[LAK on r2SCAN geometries] underdense amorphous InGaZnO4 of density 4.75 g/cm³, O atom (bonded to 2 Ga and 1 Zn; 3.71 Å from the defect) at interstitial H (charge +1; as a hydroxyl; nearest metals Ga at 2.4 Å, In at 2.7 Å, Ga at 3.3 Å, Zn at 3.5 Å and Ga at 3.7 Å) (remark: such values missed their lab check; a learned potential made the glass): NQCC C_Q for ¹⁷O = 4.92 MHz